amorphous InGaZnO4 of low density (5.53 g/cm³), O atom (bonded to 3 Ga; 2.98 Å from the defect) at an O vacancy (charge 0; the missing O was bonded to 1 In, 1 Ga and 2 Zn; nearest metals Ga at 1.6 Å, Zn at 1.8 Å, In at 2.2 Å, Zn at 2.6 Å and Ga at 3.5 Å) / r²SCAN (remark: not checked against measurements; a learned potential made the glass; with the core hole its sign may differ) / initial-state O 1s binding energy relative to the average for oxygen in the defect-free film 0.20 eV / initial-state chemical shift of the O 1s XPS binding energy from the same atom's defect-free value -0.28 eV